Simulation summary

| formula | symmetry | method | remark | energy of formation [eV per atom] |
|---|---|---|---|---|
| Ti2TaGeSi5 | C2, No. 5 | GGA-PBEsol | - | -0.61 |
| In-Cu-Sn compound InCuSn | F-43m, No. 216 | HSE | - | -0.02 |
| BeAu2SiTe4 | I-4, No. 82 | PET-OMat-S (machine-learned potential) | - | -0.11 |
| Zn3SSe2 | P3m1, No. 156 | r2SCAN-L | - | -0.83 |
| P2Se3 | P-3m1 | HSE06+D3(BJ) | - | 0.09 |
| Sn2ZrSiO6 | R3, No. 146 | SCAN+rVV10 | doubtful: it includes the strain energy of another functional's geometry | -2.49 |
| Pd-Cu-Al compound PdCuAl2 | P4/mmm, No. 123 | SCAN+rVV10 | doubtful: it includes the strain energy of another functional's geometry | -0.70 |
| potassium scandium fluoride (KSc2F7) | Cmmm, No. 65 | mBEEF | - | -4.04 |
| PbCd5S6 | R3 | HSE | - | -0.70 |
| Ca4PBiO | I4mm, No. 107 | rSCAN | doubtful: it includes the strain energy of another functional's geometry | -1.80 |
| ordered Cd0.2Zn0.8S0.8Se0.2 | R3m, No. 160 | r²SCAN | - | -0.90 |
| lutetium oxide bromide (LuOBr) | P4/nmm, No. 129 | optB88-vdW | doubtful: it includes the strain energy of another functional's geometry | -3.25 |
| tin sulfide (Sn4S5) | I4/m, No. 87 | r2SCAN+D3(BJ) | - | -0.48 |
| NbAu | P4/nmm | optB88-vdW | - | -0.13 |
| Mg-Pt-Ga compound MgPt6Ga | P4/mmm, No. 123 | OFR2 | - | -0.52 |
| ordered Hf1.5Zr0.5Rh | P4/mmm, No. 123 | GGA-PBEsol | - | -0.58 |